Compound, Symmetry, Case, Functional, Remark, Result
In4SiO8, C2/m, -, MACE-MPA-0 (machine-learned potential), -, min. optical phonon freq. at Γ (imag. as negative) -286.4 cm^-1
In2Ga2SSe3, -, "atomically thin sheet, under an in-plane biaxial strain of +2.4%", PBE, doubtful, electron affinity χ 4.85 eV